Computed values

Crystal & Symmetry & Case & Method & Remark & Result \\
\hline
MgSc$_3$Au$_2$(101) surface & P4/mmm & film 13.0 angstroms in thickness & PET-OMat-S (machine-learned potential) & - & E$_{surf}$ 1.22 J/m2 \\
FeZnO$_3$ & R$\bar{3}$ & Ga$_{Zn}$ center, substituted fraction x = 1/8 & PBEsol & doubtful: two programs disagree under PBEsol & electron spin polarization in an energy window around E$_F$ -75.50 %; net magnetic moment of the simulation cell (spin only) 18.96 μ_B; maximum local spin moment 3.752 μ_B \\
AuSnBi & P3m1 & (11-20) surface, 4.2 Å film & r2SCAN & - & vacuum work function 4.47 eV \\
ZrRhAu(110) surface & I4mm & film 12.1 angstroms in thickness & MGGAC & - & vacuum work function 4.29 eV \\
ordered Mg$_{0.25}$Cd$_{0.5}$Zn$_{0.25}$O & Cm & Vac$_{Cd}^{×}$ center (site 4 of 4), periodic cell with 32 atoms & LDA & - & net magnetic moment of the simulation cell (spin only) 2 μ_B; maximum local spin moment 0.386 μ_B \\
SrLiBiTe3 & P21/m & - & MACE-MPA-0 (machine-learned potential) & - & V/N 33.6 Å³ per atom \\
NbMo$_5$(010) surface & C2/m & film 6.7 angstroms in thickness & r2SCAN & - & mean distance to the closest neighbouring atom 2.669 Å; separation of the film's two opposite outermost atomic planes 4.611 Å; separation of the closest pair of atoms 2.652 Å \\
ordered SrAg$_2$In$_{1.5}$Al$_{0.5}$ & P$\bar{4}$m2 & - & r2SCAN & - & lattice parameter along the a axis 4.611 Å; lattice parameter c 11.56 Å \\
tetragonal calcium disilicide & - & - & r2SCAN & - & average DOS within approximately ±0.4 eV of the Fermi level 0.265 states/eV per atom \\
AlBN$_2$ & P$\bar{4}$m2 & - & HSE06 & - & V/N 7.9 Å³ per atom \\
PtPd2Cu & Cmcm & (110) surface, 10.8 Å film & PBEsol & - & vacuum work function 5.11 eV \\
ordered Sn$_{0.25}$Ge$_{0.75}$ & R3m & Vac$_{Ge}^{×}$ center (site 3 of 6), periodic cell with 32 atoms & PBEsol & - & average DOS within approximately ±0.4 eV of the Fermi level 0.193 states/eV per atom \\
Sn$_5$Ge$_4$Si$_3$ & Pm & Vac$_{Si}^{×}$ center (next to 4 Sn), periodic cell with 24 atoms & HSE06 & - & calculated energy of the lowest unoccupied state relative to the highest occupied state 0.000 eV \\
AsSeCl & P21/m & sheet, 2 layers & HSEsol & - & calculated band gap E$_g$ 1.64 eV \\
ordered SrPd$_2$P$_{1.5}$Sb$_{0.5}$ & P$\bar{4}$m2 & Vac$_{Pd}^{×}$ center (site 3 of 3), 30 atoms per supercell, pure elements as reference & PET-MAD-S 1.6 (machine-learned potential) & - & defect formation enthalpy ΔH$_f$ 0.75 eV \\
YCoSn & Pnma & - & r2SCAN & - & average DOS within approximately ±0.4 eV of the Fermi level 0.663 states/eV per atom \\